Calculated properties

rev-vdW-DF2//r²SCAN+rVV10 predicts that tetrakis(dimethylamido)hafnium adsorbed on a full inhibitor layer of butanal (bound by butanal → C4H7O* + ½ H2; 4.0 per nm²) on bare W(110) (1.48 nm² cell) (remark: not checked against measurements) has a molecular adsorption energy (negative if bound) of -0.57 eV.
detailed balance with unit sticking on optB88-vdW//rev-vdW-DF2 predicts that N2O adsorbed on Pt(111) (remark: the same calculation in rev-vdW-DF2 missed its lab check on binding energies) has a log10 k_des(200 °C) in s⁻¹ of 13.0, a log10 k_des(300 °C) in s⁻¹ of 13.2 and a log10 k_des(400 °C) in s⁻¹ of 13.4.
transition-state theory on r²SCAN+rVV10 gives the reaction AlMe2(OiPr) → C5H12AlO* + H* (by C-H scission, with the H going to the surface's N; AlMe2(OiPr) = isopropoxodimethylaluminium) on clean TiN (100) facet (in-plane cell area 1.16 nm², pressure of the gas 10 Pa) (remark: this method missed its lab check on sticking probabilities) a log10 of the attempt frequency for reaction from the adsorbed state in s⁻¹ at 250 °C of 12.0 and a log10 of the forward rate constant from the adsorbed state (s⁻¹) at 250 °C of -0.2.
optB88-vdW//rev-vdW-DF2 predicts that the conversion of adsorbed CH3CH2C(O)CHCHCHCH and adsorbed oxygen into adsorbed CH3CHC(O)CHCHCHCH and adsorbed OH on Ir(111) (remark: the same calculation in rev-vdW-DF2 missed its lab check; the barrier may be too low, as DFT didn't follow the whole path) has an energy barrier measured from the isolated adsorbed reactants of 0.89 eV.
LAK on r²SCAN geometries predicts that an O atom (bonded to 1 In and 2 Ga at 1.82 to 2.14 Å) in amorphous In-Ga-Zn-O (In:Ga:Zn = 2:3:1) (quenched, defect-free, sample ID 2) (remark: such values missed their lab check; a learned potential made the glass) has a ¹⁷O NMR quadrupolar coupling parameter C_Q of 3.07 MHz.
LAK + defect scattering theory gives the Vac_{Al} defect in Al6Re (space group Cmcm) (Al(8f)) (remark: not checked against measurements; only the initial slope, as a whole at.% may add far less; may not be converged with the cell's size) an isotropic average of the dilute-limit defect resistivity per at.% of 40.7 μΩ cm per at.%.
a collision-limit estimate on ωB97M-V//PBE0-D3(BJ) predicts that the gas-phase reaction GaCl2Br → GaClBr + Cl (remark: not checked against measurements) has a log10 of an upper bound on the high-pressure rate constant in s⁻¹ at 200 °C of -26.5, a log10 of an upper bound on the high-pressure rate constant in s⁻¹ at 300 °C of -18.9 and a log10 of an upper bound on the high-pressure rate constant in s⁻¹ at 400 °C of -13.6.
hybrid DFT (HSE06) predicts that a Zn_{Si}-Fe_{i} pair in diamond cubic Si (charge 0, spin 2, about Cs symmetry, nucleus: Si with 4 Si at 2.34 to 2.41 Å and 1 Fe at 2.48 Å, 2.48 Å from the atom with the most spin, mean of 2 alike) has a spin density integrated over the atom's Voronoi cell of 0.035 electrons, a net s-electron spin within the atom's projector augmented-wave sphere of -0.001 electrons, a N_p↑ − N_p↓ in the atom's PAW sphere of 0.009 electrons and a d-orbital spin population in the atom's PAW sphere of 0.005 electrons.
hybrid DFT (HSE06) gives a Hf atom (bonded to 5 O at 1.95 to 2.10 Å; 6.1 Å into the amorphous HfO2 from the interface) in a stack of model 2 of the amorphous HfO2/amorphous SiO2 heterostructure (remark: one small model of the interface) an IAO partial charge on Hf in the ground state of 1.53 e.
r²SCAN+SOC predicts that YNiAl4 (space group Cmcm) (r2SCAN structure, axes a < c < b) has a ballistic conductance per unit area across the (001) plane of 0.483 ×10¹⁵ S/m², a ballistic conductance per unit area across the (100) plane of 0.540 ×10¹⁵ S/m², a ballistic conductance per unit area across the (010) plane of 0.303 ×10¹⁵ S/m², a ballistic conductance per unit area across the (110) plane of 0.527 ×10¹⁵ S/m², a ballistic conductance per unit area across the (101) plane of 0.531 ×10¹⁵ S/m² and a ballistic conductance per unit area across the (011) plane of 0.455 ×10¹⁵ S/m².
transition-state theory with Eckart tunneling on ωB97M-V//ωB97X-D3(BJ) gives the protonolysis reaction BF3(g) + HCl(g) → BClF2(g) + HF(g) (remark: this method missed its lab check on rates) a high-pressure-limit log₁₀(reaction efficiency per collision) at 100 °C of -19.0, a high-pressure-limit log₁₀(reaction efficiency per collision) at 200 °C of -15.8, a high-pressure-limit log₁₀(reaction efficiency per collision) at 300 °C of -13.6 and a high-pressure-limit log₁₀(reaction efficiency per collision) at 400 °C of -12.1.
r²SCAN+rVV10 predicts that the reaction Si-Si + HCl → Si-Cl + H-Si of one molecule with one Si-Si bond in hydrogenated amorphous silicon carbide (SiC:H) with 42% H (modelled as Si40C44H60) (at one 2.39 Å bond picked as typical, with the attacked Si bonded to 1 H, 2 C and 1 Si, and the leaving Si to 2 C and 2 Si at angles of 95°, 115° and 130° to the bond, in the product) (remark: the glass is a bond-switching model) has a QTAIM charge of the attacked Si center of 2.78 e, an AIM charge on the departing silicon atom of 2.12 e, a net atomic charge of the molecule's Cl from Bader analysis of -0.78 e and a net atomic charge of the transferred H from Bader analysis of -0.66 e.
r²SCAN-D4//PBE0-D3(BJ) gives the gas-phase reaction GeCl2(C2H4) → GeCl2 + C2H4 (remark: not checked against measurements; a ligand is only loosely held) a bond dissociation enthalpy at 298 K of 27.8 kJ/mol.
PBEsol + Boltzmann transport with a constant mean free path predicts that LiSr2Ge3 (space group Pnnm) (r2SCAN-relaxed structure, c < a < b) (remark: not checked against measurements) has a transverse ordinary magnetoresistance Δρ/ρ_0 (three-axis mean, B × mean free path = 100 T·nm) of 1.4 %, a transverse ordinary magnetoresistance Δρ/ρ_0 (three-axis mean, B × mean free path = 1000 T·nm) of 73 %, an orbital contribution to the longitudinal magnetoresistance at Bλ = 100 T nm, averaged over x, y and z of 0.81 % and an orbital contribution to the longitudinal magnetoresistance at Bλ = 1000 T nm, averaged over x, y and z of 22 %.
ωB97M-V//ωB97X-D3(BJ) gives the gas-phase dissociation AsMe2(SMe)⁻ → AsMe2⁻ + SMe (remark: not checked against measurements; the ion is at best metastable) a dissociation energy (T = 0 K) of 1.73 eV.
hybrid DFT (HSE06) gives H at an interstitial site in amorphous InGaZnO4 formed by cooling at 3 K/ps (mean over 3 sites with 2 In around the hydroxyl's O, Fermi level at the conduction band minimum, against ½H2) (remark: a learned potential made the glass; not checked against measurements) a formation energy of the defect in the +1 charge state of -0.73 eV.
transition-state theory on r²SCAN-D4//PBE0-D3(BJ) predicts that the gas-phase reaction OsCp2 + HF → OsCpF + CpH (remark: not checked against measurements; the saddle lies below the separated products; the barrier from the reactants' complex may be much higher) has a log10 of the pseudo-first-order rate coefficient (s⁻¹) at 200 °C under 100 Pa of the co-reactant of -15.0, a log10 of the pseudo-first-order rate coefficient (s⁻¹) at 300 °C under 100 Pa of the co-reactant of -10.8 and a log10 of the pseudo-first-order rate coefficient (s⁻¹) at 400 °C under 100 Pa of the co-reactant of -8.4.
r²SCAN with semicore states gives an In atom (bonded to 5 O at 2.10 to 2.20 Å) in amorphous In-Ga-Zn-O (In:Ga:Zn = 1:2:1) (quenched, defect-free, sample ID 1) (remark: such values missed their lab check, which had only other elements; a learned potential made the glass) a C_Q(¹¹⁵In) of 269 MHz.
a collision-limit estimate on r²SCAN-D4//PBE0-D3(BJ) gives the gas-phase reaction BH3(PH3) → BH3 + PH3 (remark: not checked against measurements) a log10 of an upper bound on the high-pressure rate constant in s⁻¹ at 200 °C of 4.5, a log10 of an upper bound on the high-pressure rate constant in s⁻¹ at 300 °C of 6.7 and a log10 of an upper bound on the high-pressure rate constant in s⁻¹ at 400 °C of 8.2.
optB88-vdW//rev-vdW-DF2 predicts that the RuF5(a) + SiCl3(a) → RuF4(a) + SiCl3F(a) step at the ruthenium/silicon-terminated (110) plane of RuSi with the CsCl crystal structure (remark: the same calculation in rev-vdW-DF2 missed its lab check; only an estimate, as no saddle converged; further bonds break past the saddle) has an energy barrier measured from the isolated adsorbed reactants of 1.36 eV.
PBE0-D3(BJ)//ωB97X-D3(BJ) predicts that the reactant adduct of the vapor-phase abstraction step TaF5 + CH3 → TaF4 + CH3F (S = 1/2) (remark: not checked against measurements; strong spin-orbit coupling is left out) has an enthalpy at 298 K with respect to the infinitely separated reactants of -24.5 kJ/mol.
DFT (r2SCAN) predicts that monoclinic Hf0.5Zr0.5O2, space group P21/c (in-plane lattice fixed to the polar phase's (101) plane at +2% biaxial strain, most stable orientation of this phase, one Hf16Zr16O64 special quasirandom structure) (remark: not checked against measurements) has a mean static k value at fixed strain of 19.1, a static permittivity normal to the film (at fixed strain, with its long axis at about 45° to the film's normal, its twofold axis in the film's plane and the normal within its obtuse angle) of 21.1, a mean optical dielectric constant of 4.84, a lowest principal low-frequency permittivity at constant strain, electronic plus ionic of 16.5, a middle principal static relative permittivity at fixed strain of 19.1 and an ε_max^S (static, largest principal value) of 21.8.
r²SCAN on HSE06 geometries gives interstitial H in HfZrO4 (space group Pc) (polar orthorhombic phase, Hf and Zr in alternate (001) planes, charge 0, spin 1/2, about C1 symmetry, nucleus: Zr with 7 O at 2.03 to 2.29 Å, 3.55 Å from the atom with the most spin) (remark: hardly checked against measurements for such a metal; this charge is never the stable one; the orbital term is left out, and may be large; the isotropic part lacks core polarization; in a test radical the isotropic part was over 25% off the all-electron value) an axial hyperfine parameter b of ⁹¹Zr (defined by A∥ = a + 2b) of -0.66 MHz.
hybrid DFT (HSE06) gives a Vac_{Ga}-H_{i} pair in monoclinic Ga2O3 (charge -1, spin 1/2, on the Ga site with 4 O at a mean 1.84 Å, about Cs symmetry, nucleus: O with 2 Ga at 1.98 Å, with the most spin) an oxygen-17 hyperfine interaction tensor eigenvalue closest to zero of 87.1 MHz, a ¹⁷O principal hyperfine coupling constant (middle by magnitude) of 89.5 MHz, a principal component of A(¹⁷O) with the largest absolute value of -318 MHz and a core-polarization contribution to the ¹⁷O isotropic hyperfine coupling constant of 116 MHz.
r²SCAN+rVV10 gives a single Mo adatom on one layer of pseudomorphic Nb on Ta(110) (remark: the added element's arrangement is assumed) a d_min(adatom–Nb) at the saddle point of the lowest-energy hopping path of 2.35 Å, a height h at the TS of the most favorable hop, above the top atom of the clean surface of 1.74 Å, a Bader charge at the transition state for the most favourable hop of -0.43 e and a magnitude of the adatom's Hirshfeld spin moment at the transition state of the lowest-barrier hop of 0.00 μB.
CCSD(T)//ωB97X-D3(BJ) predicts that the dissociation of SiFI into SiF and I in the gas phase (remark: not checked against measurements) has a BDE at 0 K of 3.02 eV.
rev-vdW-DF2//r²SCAN+rVV10 predicts that the reaction O-H* + Ru(C6H6)(chd) → O-Ru(C6H6)(chd·H)* (Ru(C6H6)(chd) = (benzene)(1,3-cyclohexadiene)ruthenium) on Cu2O(100) with 5.6 bridging OH/nm² (model of native copper oxide) (supercell area of 1.43 nm²) (remark: r2SCAN+rVV10 missed its lab check on barriers; a lower path may exist) has an E_a from the adsorbed state of 1.33 eV and a ΔE‡ relative to the separated reactants of 0.59 eV.
ωB97M-V/SMD//B3LYP-D4 gives Si-H cleavage by OH⁻(aq) in Si(OH)2F-H (3 additional explicit H₂O, etchant at 1 mol L⁻¹, associative reaction path) (remark: this method missed its lab check; the change with temperature is unreliable) an effective activation Gibbs energy at 80 °C (maximum rise above the lowest preceding minimum, reactants included) of 47.1 kJ/mol and a log10(k_Eyring/s⁻¹) per bond at 80 °C with 1 mol/L etchant of 5.9.
ωB97X-D3(BJ) predicts that gaseous CoOBr⁺ (quartet, rearranged, cation of: bromooxocobalt) has a Co Hirshfeld charge of 0.88 e, an O Hirshfeld charge of -0.20 e, a Br Hirshfeld charge of 0.33 e, a Hirshfeld spin density on Co of 2.55, a Hirshfeld spin density on O of 0.28 and a Hirshfeld spin density on Br of 0.17.
scalar-relativistic CCSD(T) predicts that an isolated pair of neutral Xe and Os atoms (lowest electronic state found, head-on collision, by centre-of-mass energy) (remark: not checked against measurements; lacks spin-orbit coupling, which matters here) has a distance of closest approach at 1 eV of 2.497 Å, a distance of closest approach at 10 eV of 1.847 Å, a distance of closest approach at 30 eV of 1.578 Å and a distance of closest approach at 100 eV of 1.286 Å.
rev-vdW-DF2 predicts that CoAl(110), Al/Co-terminated: CN* → C* + N* (remark: not checked against measurements) has a ΔE of reaction with adsorbates at infinite separation of 0.07 eV.
r²SCAN+rVV10 gives SiF4(ads) on a-HfO2, OH site density 6.7 /nm² (undissociated, 0.84 molecules/nm²) (remark: one small patch, and a learned potential made the glass) a net Bader charge of the adsorbate of -0.03 e and an adsorption-induced vacuum level shift of 0.96 eV.